Simulation summary

Compound & Case & Theory & Remark & Workfunction [eV] \\
\hline
TaS2 & sheet, -2.4% uniaxial strain in its plane, at right angles to a shortest lattice vector & DFT-PBEsol & - & 5.92 \\
ordered GeS1.5Te0.5 & atomically thin sheet, -0.8% in-plane biaxial strain & SCAN+rVV10 & doubtful & 5.34 \\
TiSn3Se8 & atomically thin sheet & DFT-PBEsol & doubtful & 5.70 \\
ordered NbS1.5Te0.5 & atomically thin sheet & WC & doubtful & 5.70 \\
CrTe2 & sheet & DFT (LDA) & - & 5.14 \\
TiS2 (titanium disulfide) & atomically thin sheet & DFT (LDA) & doubtful & 5.91 \\
TaSSe & atomically thin sheet, uniaxial strain εxx = +2%, x ∥ shortest lattice vector & DFT-r2SCAN & doubtful & 5.87 \\
WSnSeS3 & atomically thin sheet & DFT-PBEsol & doubtful & 5.39 \\
MoReSe4 & sheet, -0.5% uniaxial strain along a shortest lattice vector & DFT-r2SCAN & - & 4.45 \\
NbMoTe4 & sheet & DFT-PBEsol & - & 4.85 \\
ZnIn2Te4 (zinc indium telluride) & atomically thin sheet & DFT (LDA) & doubtful & 5.92 \\
TiReS4 & atomically thin sheet & DFT-r2SCAN & - & 5.94 \\
TiSnSSe3 & atomically thin sheet & DFT-r2SCAN & doubtful & 6.05 \\
TaMoS2Se2 & atomically thin sheet, uniaxial strain εxx = +2%, x ∥ shortest lattice vector & BEEF-vdW & doubtful & 6.14 \\
GeGa2Se4 & sheet & rev-vdW-DF2 & doubtful & 5.44 \\
TiSSe & atomically thin sheet, uniaxially strained in-plane by +4%, normal to a shortest lattice vector & DFT-r2SCAN & - & 5.54 \\